Calculated properties

With PBEsol, we obtain for Ag1 Cd1 La4 Mg6 (space group Fmm2) a bulk modulus of 40 GPa.
With PET-OMat-S+D3(BJ) (machine-learned potential), we obtain for Cu2 S2 Si1 Te1 (space group Imm2) a bulk modulus of 78 GPa.
Calculations on Ag2CdSiSe2Te2 (space group C2) with SevenNet-0+D3(BJ) (machine-learned potential) yield a bulk modulus of 35 GPa.
With HSE06, we obtain for Ag1 Mg3 Zn2 (space group Amm2) a bulk modulus of 53 GPa.